compound, space group, case, experiment, functional, remark, result
tetragonal Cs₃Ag₂Cl₅, No. 123, -, -, HSE06@PBE, -, computed band gap 3.75 eV
Ge8SSe7, Pm, -, -, HSE06@PBE, -, computed band gap 1.16 eV
hexagonal Ni₃Pt, No. 187, -, -, DFT (PBEsol), -, density of states N(E) averaged over approximately E_F ± 0.2 eV 2.050 states/eV per atom; average electron speed at the Fermi level 1.952 10⁵ m/s; degree of spin polarisation around E_F -81.56 %; largest local magnetic moment (spin contribution) 0.802 μB
monoclinic Sn₂GeSi₇, No. 8, +1% biaxial strain in the (010) plane, -, DFT (PBE), -, volume 23.8 Å³/atom
rhombohedral MgZnO₂, No. 166, -, -, MACE-MPA-0 (machine-learned potential), -, relative energy vs. the Cm polymorph 38.95 meV atom⁻¹
monoclinic ScInSi₂O₇, No. 5, +2% biaxial strain in the (001) plane, -, DFT (PBEsol), -, volume 12.0 Å³/atom
orthorhombic Ti₃Mo₅N₈, No. 25, -, -, PET-MAD-S 1.6 (machine-learned potential), without LO-TO splitting, highest optical phonon frequency at Γ 579 cm⁻¹
rhombohedral Hf₂Zr₂CN₃, No. 166, "+3% biaxial strain in the (0001) plane, other dimensions held", -, DFT (PBE), -, "density of states N(E) averaged over approximately E_F ± 0.2 eV 0.331 states/eV per atom; strain energy 37.34 meV atom⁻¹; average in-plane normal stress (+ tensile, − compressive) 15.52 GPa"
rhombohedral Li₂TaNbO₆, No. 148, -, -, PW91, doubtful: it includes the strain energy of another functional's geometry, enthalpy of formation -2.74 eV/atom
hexagonal TiHfN₂, No. 187, -, -, DFT (PBEsol), -, computed band gap 0.00 eV
InP, -, +2% uniaxial strain along [111], unstrained InP (F-43m): band gap = 1.35 eV (300 K), GW (G0W0 from PBE), -, computed minimum direct band gap 1.142 eV
trigonal Gd₃Al₅SnO₁₄, No. 150, -, -, PBE+U, -, largest local magnetic moment (spin contribution) 6.840 μB
tetragonal TiVO₄, No. 109, -, -, r2SCAN meta-GGA, doubtful: it includes the strain energy of another functional's geometry, enthalpy of formation -2.96 eV/atom
Sc4InN5, R-3m, "+1.5% uniaxial strain along [11-20], other dimensions held", -, PET-MAD-S 1.6 (machine-learned potential), -, strain energy 3.186 meV atom⁻¹; uniaxial stress σ (positive in tension) 5.808 GPa
hcp Cu, P63/mmc, -, Cu (phase not stated): density = 8.96 g/cm³ (cubic), DFT (PBE), -, a-axis lattice constant 2.571 Å; cell length c 4.195 Å; ρ_calc 8.788 g/cm³; ⟨d_NN⟩ 2.570 Å
Zn7S4Se3, R3m, R3m order with 43% unlike pairs, -, DFT (PBE), -, enthalpy of formation -0.75 eV/atom
rhombohedral MgCd₂ZnO₄, No. 160, -, -, DFT-LDA, doubtful: the gap is so narrow that the bands may be inverted, electron effective mass m* 0.07 mₑ
PbHgSeTe, R3m, at 1 GPa, -, DFT (PBEsol), -, computed band gap 0.00 eV
Ruddlesden-Popper Sr₂ZrO₄, No. 139, -0.8% uniaxial strain along [001], -, rigid-ion Morse (force field), -, strain energy 0.625 meV atom⁻¹; uniaxial stress σ (positive in tension) -1.596 GPa
rhombohedral Tl₂ClI, No. 166, -, -, RPBE, -, enthalpy of formation -0.92 eV/atom
tetragonal MgCdGe₂P₄, No. 82, "+2.4% biaxial strain in the (001) plane, other dimensions held", -, vdW-DF, -, electron effective mass m* 0.11 mₑ
hexagonal La₂MoN₂O₂, No. 187, -, -, DFT (PBEsol), doubtful, degree of spin polarisation around E_F -18.90 %; largest local magnetic moment (spin contribution) 0.803 μB
rhombohedral GeBiSbS₄, No. 160, -, -, rev-vdW-DF2, -, a-axis lattice constant 3.911 Å; cell length c 37.80 Å; ρ_calc 5.288 g/cm³; ⟨d_NN⟩ 2.693 Å
cubic KEuHfNbO₆, No. 216, -, -, PBE+U, doubtful, hole eff. mass (directional harmonic avg.) 2.697 mₑ
rhombohedral BaSc₂SnO₆, No. 155, -, -, PET-OMat-S (machine-learned potential), -, volume 14.0 Å³/atom
Ga4PAs2Sb, R3m, -, -, DFT (PBEsol), -, volume 23.4 Å³/atom
trigonal Ba₂SbNbTe₆, No. 164, -, -, DFT (PBEsol), -, volume 33.5 Å³/atom
Ge5C3, P-43m, -, -, PET-MAD-S 1.6 (machine-learned potential), -, lowest zone-centre optic mode frequency (negative when imaginary) 150.9 cm⁻¹
monoclinic Mg₆SSe₅, No. 8, -, -, PET-OMAD-S (machine-learned potential), -, Hill-averaged shear modulus G_H 12.20 GPa; E_Hill 33.73 GPa; Voigt-Reuss-Hill Poisson ratio ν_VRH 0.382; aggregate compressional wave velocity V_P 4.538 km s⁻¹; transverse sound velocity v_t of the polycrystalline aggregate 1.982 km s⁻¹; Debye temperature (elastic) 226.3 K
rhombohedral Cu₄PbP₁₀, No. 160, -, -, DFT (PBEsol), -, ρ_calc 4.695 g/cm³; ⟨d_NN⟩ 2.239 Å; a-axis lattice constant 7.288 Å; cell length c 17.79 Å; ⟨d⟩ from the Pb site to its 6 NNs 2.908 Å
GaAl2N3, P3m1, P3m1 order with 33% unlike pairs, -, PET-MAD-S 1.6 (machine-learned potential), -, enthalpy of formation -1.32 eV/atom
tetragonal SnCdSe₂, No. 123, -, -, PET-OMAD-S (machine-learned potential), -, lowest zone-centre optic mode frequency (negative when imaginary) 37.70 cm⁻¹